At the HSE06 ΔSCF on r²SCAN+rVV10 geometries level, a C atom (bonded to H, O and 2 C; one of 3 alike) of intact adsorbed Al(OiPr)3 on α-cristobalite SiO2(101) with 4.9 single silanols per nm² (coverage 0.61 per nm²) (remark: not checked against measurements) shows a core-level C 1s binding-energy shift (relative to C bonded to H, O and 2 C in gaseous Al(OiPr)3) of -0.38 eV.
According to PBEsol ΔSCF on r²SCAN+rVV10 geometries, a C atom (in C2H3O2; bonded to 3 H and C) of reacted acetic acid (split into C2H3O2 (on Hf) and H (on O)) on amorphous HfO₂ with a surface fluorine density of 6.7 nm⁻² (coverage = 0.84/nm2) (remark: not checked against measurements; one small patch, and a learned potential made the glass; the surface is metastable, as it has a lower form; other products may be lower) has a C 1s core-electron binding energy shift (ΔCEBE) relative to C bound to 3 H and C in an isolated AcOH molecule of -0.50 eV.
According to PBEsol ΔSCF on r²SCAN+rVV10 geometries, a C atom (in C9H24HfN3; bonded to 3 H and C; 3.2 Å above the adsorbate-free surface's top heavy atom; one of 2 alike) of the adsorbed product of the step Hf(NEtMe)4 → Hf(NEtMe)3* + NEtMe* on bare α-Al2O3(0001) (coverage 0.73 per nm²) (remark: not checked against measurements; the product may have lower forms) has a ΔBE(C 1s) vs. C bonded to 3 H and 1 C in Hf(NEtMe)4(g) of -0.39 eV.
According to PBEsol ΔSCF on r²SCAN+rVV10 geometries, a C atom (bonded to 3 H and C; one of 2 alike) of intact adsorbed acetone on (2×2)-O_hcp/Ru(0001) at θ_O = 0.25 (coverage = 0.99/nm2) (remark: not checked against measurements) has a core-level C 1s binding-energy shift (relative to C bonded to 3 H and C in gaseous acetone, after adding the adsorbate-free surface's work function) of -0.96 eV.